DFT results

Ca₃V₁₂O₂₉(BO₃) [P1]
functional: HSE06
volume per atom: 13.6 Å^3/atom

Pb7BiTe8 [Fm-3m], no spin
functional: r2SCAN+rVV10
volume per atom: 34.1 Å^3/atom